DFT results

crystal, case, theory, remark, result
a-In–Ga–Zn–O with cation ratio In:Ga:Zn = 2:1:2, "In atom (bonded to 6 O; 2.88 Å from the defect) at interstitial H (charge -1; as a hydroxyl; nearest metals Ga at 2.3 Å, In at 2.4 Å, In at 2.6 Å, Zn at 2.7 Å and In at 2.9 Å)", DFT-r2SCAN, "not checked against measurements; a learned potential made the glass; metals trap two of the electrons, and in HSE06 such forms are almost never as stable as charge +1; without the cell's charged background, about 0.2 eV higher per unit of positive charge; with the core hole its sign may differ", "initial-state In 1s core-level binding energy shift relative to the In average in the defect-free film -0.25 eV; In 1s binding energy shift in the initial-state approximation, relative to the same atom without the defect 0.24 eV"
"TiN(111), with a full layer of O in the places of the next N, and H on one O in three", "reaction O-H* + HfI4 → O-HfI3* + HI, 0.93 nm² cell", RPBE//r²SCAN+rVV10, r2SCAN+rVV10 missed its lab check on barriers, ΔE‡ (from the adsorbed state) 0.81 eV; saddle-point energy relative to the isolated reactants 1.21 eV
"one Cr atom on free-standing monolayer h-BN with a single B vacancy, at 6% biaxial tension", -, RPBE on r²SCAN+rVV10 geometries, not checked against measurements; leaving the opening costs more, "E_b for penetration through the sheet, from the landing site 0.39 eV"
"Ta,N-codoped polar orthorhombic HfO2 (Pca2₁) with Ta on 12.5% of cation sites and N on 6.25% of anion sites", "cell and ions relaxed to zero stress, single Hf28Ta4O60N4 SQS cell", r²SCAN+rVV10, -, average Born effective charge of Ta 6.06 e; average Born effective charge of Hf 5.25 e; average Born effective charge of O -2.64 e; average Born effective charge of N -3.18 e
gas-phase reaction AlCl → Al + Cl, -, optB88-vdW//PBE0-D3(BJ), not checked against measurements, ΔH_r(T = 298 K) 497.6 kJ/mol
hydrogen interstitial in low-density a-InGaZnO4 with a density of 5.53 g cm⁻³, "sample #5 (168 atoms), Fermi level at the CBM, relative to ½H2", HISS, "a learned potential made the glass; the activation energy is too high, to judge by measurements", "E_f + E_m (lowest formation energy, long-range migration barrier), q = +1 0.70 eV"
vacuum-separated Hf0.5Zr0.5O2 (100) slab containing 6 cation planes and constructed from the non-centrosymmetric orthorhombic structure (space group Pca2_1), "P along c, Hf and Zr ordered on alternate planes, F substituted for 1 O per 26 Å² on each face, 2 F per O removed", HSE06 on r²SCAN+rVV10 geometries, this method missed its lab check; the k-mesh can miss a band edge, "IP (bulk VBM, P⁺ surface) 8.91 eV; bulk-based ionization potential (IP) of the negative polar face 9.11 eV"
"BPSG (Si28B6P4O75 model, Si:B:P = 14:3:2)", "reaction Si-O + H2O → Si-OH + H-O of one molecule with one Si-O bond, one site selected for a low-lying product, d(Si–O) = 1.65 Å, ∠Si–O–P = 137°, attacked Si with 4 O neighbors, leaving O with 1 P and 1 Si", r²SCAN+rVV10, "the glass is a bond-switching model; rough, as the saddle's unstable mode wasn't resolved", ZPE correction to the TS energy (relative to the gas-phase molecule and the empty glass) 0.04 eV